Calculated properties

| Compound | Symmetry | System | Method | Remark | Result |
|---|---|---|---|---|---|
| ZnCdSn<sub>2</sub>S<sub>2</sub>Cl<sub>4</sub> | C2/m, #12 | - | rev-vdW-DF2 | - | energy of formation -1.0 eV per atom |
| Fe<sub>2</sub>Co<sub>3</sub>Ir<sub>7</sub> | Cmmm, #65 | - | HSEsol | - | net moment 1.2 μB per atom |
| InAl<sub>3</sub>P<sub>2</sub>Sb<sub>2</sub> | Cmm2, #35 | selenium-on-antimony substitution, 1 in every 8 substituted | r2SCAN+SOC | doubtful: it includes the strain energy of another functional's geometry | substitution energy -0.3 eV |
| BaRh<sub>2</sub>Ge<sub>2</sub> (101) | I4/mmm, #139 | 11.8 Å thick film | DFT-LDA | doubtful: it includes the strain energy of another functional's geometry | surface energy 1.4 J/m² |
| NbTe<sub>5</sub> | Cmcm, #63 | isolated sheet, 2 ML | r2SCAN+D3(BJ) | - | cleavage energy 0.3 J/m² |
| ZrGeO4 | C2/c | Cu substituting for Zr, 1 in 4 | GGA-PBEsol | doubtful: it relaxed to a cell whose proportions differ from the given one's by over 8% | net spin moment of the cell 2.955 μB; largest spin moment on one atom 0.859 μB |
| MgZr2Ir3 | P4/mmm | Pt substituting for Ir (next to 6 Ir, 4 Mg and 4 Zr), 1 in 12 | TM | - | density of states within about 0.4 eV of the Fermi level 0.537 states/eV per atom |
| AgIn<sub>2</sub>Po<sub>3</sub>At | P1, #1 | sulfur-on-astatine substitution, 1 in every 4 substituted | r²SCAN | - | lattice constant a 4.496 Å; lattice constant b 7.894 Å; lattice constant c 8.067 Å; mean distance from the doped site to its 2 nearest neighbours 2.378 Å; change in volume per atom -3.879 % |